{"compound": "monoclinic YMgSi2O5N", "space_group": "C2", "method": "r2SCAN", "shear modulus [GPa]": 94, "Young's modulus [GPa]": 233}